Task: estimate the r2SCAN result for CaSO3 in #14.
Answer: rms displacement at 298 K (Ca, a) 0.101 Å, rms displacement at 298 K (Ca, b) 0.082 Å, rms displacement at 298 K (Ca, c) 0.093 Å, rms displacement at 298 K (S, a) 0.082 Å, rms displacement at 298 K (S, b) 0.075 Å and rms displacement at 298 K (S, c) 0.081 Å

Q: What does r2SCAN give for PtIn6Ga2O8 in #225?
A: The static dielectric constant is 15.

Q: What does r2SCAN give for Ag2CoCr2S6 in #12 (calculated at 300 K)?
A: The frequency below which heat is carried in 100 nm grains (50%) is 93 cm-1 and the frequency below which heat is carried in 100 nm grains (90%) is 179 cm-1.

Task: estimate the r2SCAN+rVV10 result for CaSeO4·2H2O in #15.
Answer: volume 11 Å³ per atom

Q: What does HSE06+SOC give for valence-band holes in Mg2HgZnSe4 in #121?
A: The Seebeck coefficient at 900 K (doping 1e+18 per cm³) is 708 μV/K, the Seebeck coefficient at 900 K (doping 1e+19 per cm³) is 510 μV/K, the Seebeck coefficient at 900 K (doping 1e+20 per cm³) is 316 μV/K and the Seebeck coefficient at 900 K (doping 1e+21 per cm³) is 147 μV/K.

Task: estimate the r2SCAN result for CsHSi2O5 in #62.
Answer: volume 16 Å³ per atom

Q: What does r2SCAN+SOC give for valence-band holes in InPS4 in #82?
A: The highest power factor over relaxation time (300 K) is 9.1 ×10¹⁰ W/(m K² s), the highest power factor over relaxation time (600 K) is 25 ×10¹⁰ W/(m K² s) and the highest power factor over relaxation time (900 K) is 38 ×10¹⁰ W/(m K² s).

Q: What does r2SCAN give for Ag2S2O7 in #2?
A: The calculated least direct gap is 3.17 eV.

Q: What does r2SCAN give for BiAlF6 in #148?
A: The static dielectric constant is 9.

Q: What does r2SCAN give for TmCuS2 in #62?
A: The largest Pockels coefficient is 0.00 pm/V, the largest n3r is 0.00 pm/V and the largest n3r over the permittivity along the field is 0.00 pm/V.

Q: What does r2SCAN give for Cs2HPO4·2H2O in P21/c?
A: The isochoric specific heat at 298 K is 0.499 J/(g K).

Q: What does PBEsol+SOC give for WAl12 in #204?
A: The phonon-limited resistivity at 300 K is 26 μΩ cm.

Q: What does r2SCAN give for Ba2RhNbO6 in #225 (calculated at 600 K)?
A: The median free path (heat carriers) is 14 nm, the median speed (heat carriers) is 3.1 km/s and the median lifetime (heat carriers) is 4.6 ps.

Task: estimate the r2SCAN and r2SCAN+rVV10 result for AuTeI in #14.
Answer: highest polar longitudinal frequency 184 cm-1

Task: estimate the r2SCAN result for K7Ta(SO4)6 in #148.
Answer: strongest Raman line 1111 cm-1, strongest Raman line percent of area 34, strongest Raman line efficiency 92 ×10⁻⁹ per cm per sr, total Raman efficiency 270 ×10⁻⁹ per cm per sr and mean electronic permittivity 2.33

Q: What does r2SCAN give for BaTb2ZnO5 in #62 (calculated at 600 K)?
A: The lattice thermal conductivity is 2.1 W/(m K), the isotopically pure lattice thermal conductivity is 2.1 W/(m K), the lattice thermal conductivity in 100 nm grains is 1.8 W/(m K), the lattice thermal diffusivity is 0.73 mm²/s, the isochoric heat capacity is 2.83 MJ/(m³ K) and the heat capacity weighted anharmonic linewidth percent of frequency is 6.9.

Task: estimate the HSE06+SOC result for conduction electrons in wurtzite AlSb.
Answer: Seebeck coefficient at 600 K (doping 1e+18 per cm³) -683 μV/K, Seebeck coefficient at 600 K (doping 1e+19 per cm³) -485 μV/K, Seebeck coefficient at 600 K (doping 1e+20 per cm³) -289 μV/K and Seebeck coefficient at 600 K (doping 1e+21 per cm³) -109 μV/K

Q: What does r2SCAN and r2SCAN+rVV10 give for β-SeO2 (remark: signs depend on the cell's orientation)?
A: The ions' part of the Pockels coefficient (r33) is 6.84 pm/V, the ions' part of the Pockels coefficient (r51) is 7.68 pm/V, the ions' part of the Pockels coefficient (r13) is 2.07 pm/V, the ions' part of the Pockels coefficient (r42) is 1.62 pm/V and the ions' part of the Pockels coefficient (r23) is -0.91 pm/V.

Task: estimate the r2SCAN+SOC result for electrons in Si2Se in Cmcm (remark: The undoped crystal's own electrons and holes change the coefficient by 10 μV/K or more up to 10¹⁹ per cm³ at 300 K, up to 10¹⁹ at 600 K and up to 10²⁰ at 900 K, and the second set's often at heavier doping and lower temperature too. Those values hang on the gap, and on giving electrons and holes the same relaxation time. r2SCAN usually makes a gap too narrow. HSE06 gives these bands a gap of 0.50 eV).
Answer: Seebeck coefficient at 600 K (doping 1e+18 per cm³) -26 μV/K, Seebeck coefficient at 600 K (doping 1e+19 per cm³) -73 μV/K and Seebeck coefficient at 600 K (doping 1e+20 per cm³) -122 μV/K

Task: estimate the r2SCAN result for HfIr3 in Pm-3m.
Answer: strongest Raman line efficiency 0 ×10⁻⁹ per cm per sr and total Raman efficiency 0 ×10⁻⁹ per cm per sr

Q: What does r2SCAN give for CdBeO2 in #33 (calculated at 300 K)?
A: The lattice thermal conductivity within one 100 nm grain (a) is 4.1 W/(m K), the lattice thermal conductivity within one 100 nm grain (b) is 5.2 W/(m K) and the lattice thermal conductivity within one 100 nm grain (c) is 5.0 W/(m K).

Q: What does r2SCAN+rVV10 give for Ca5SnTe6 in #12 (calculated at 300 K)?
A: The lattice thermal conductivity within one 100 nm grain (a) is 2.7 W/(m K), the lattice thermal conductivity within one 100 nm grain (b) is 2.3 W/(m K) and the lattice thermal conductivity within one 100 nm grain (c) is 2.7 W/(m K).

Q: What does r2SCAN+U and HSE06 give for GaTiF6 in #2?
A: The static dielectric constant is 6.

Task: estimate the r2SCAN result for Sr2CoN2 in #139.
Answer: rms displacement along one axis at 298 K (Sr) 0.082 Å, rms displacement along one axis at 298 K (Co) 0.086 Å and rms displacement along one axis at 298 K (N) 0.092 Å